{"formula": "Cs2TiF4Cl2", "sg": "C2/m", "xc": "DFT (PBEsol)", "remark": "without LO-TO splitting", "highest-frequency Γ mode without LO–TO splitting [cm^-1]": 585}
{"formula": "Fe4PdTi", "sg": "No. 216", "xc": "MACE-MPA-0 (machine-learned potential)", "remark": "without LO-TO splitting", "highest-frequency Γ mode without LO–TO splitting [cm^-1]": 265}